First-principles data

formula & system & theory & remark & result \\
\hline
Si(100)-(2×1), with one H on each dimer atom & reaction GeCl4 → GeCl3* + Cl* (opening one of the surface's Si-Si bonds), 1.18 nm² cell, gas at 10 Pa & transition-state theory on rev-vdW-DF2//r²SCAN+rVV10 & this method missed its lab check on sticking probabilities; from a constrained structure, not a true saddle; with estimated vibrations & log10 of the net rate per site in s⁻¹, ignoring competing reactions (150 °C) -13.4; log10 of the net rate per site in s⁻¹, ignoring competing reactions (250 °C) -10.7; log10 of the net rate per site in s⁻¹, ignoring competing reactions (350 °C) -8.9; log10 of the net rate per site in s⁻¹, ignoring competing reactions (450 °C) -7.6 \\
gas-phase dissociative electron attachment e⁻ + Al(allyl)Me2 → Al(allyl)Me + CH3⁻ & - & r²SCAN-D4//ωB97X-D3(BJ) & not checked against measurements & thermochemical threshold energy at 0 K 3.15 eV \\
reaction Al(C2H5)(acac)* → Al(acac)* + C2H5* on Al/Rh-terminated RhAl(110) & acac: acetylacetonate & harmonic transition-state theory on RPBE//rev-vdW-DF2 & - & log10 of the forward rate constant in s⁻¹ (200 °C) 13.0; log10 of the forward rate constant in s⁻¹ (300 °C) 13.1; log10 of the forward rate constant in s⁻¹ (400 °C) 13.1; log10 of the backward rate constant in s⁻¹ (300 °C, per site at unit coverages) 4.9 \\
polar orthorhombic (Pca21) ZrO$_{2}$ with Sc on 3.12% of the cation sites and Nb on 3.12% of the cation sites & 0 GPa, Zr$_{30}$ScNbO$_{64}$ quasirandom supercell, single configuration & r²SCAN+rVV10 & - & mean Born effective charge of Sc 4.09 e; mean Born effective charge of Zr 5.38 e; mean Born effective charge of Nb 6.28 e; mean Born effective charge of O -2.69 e \\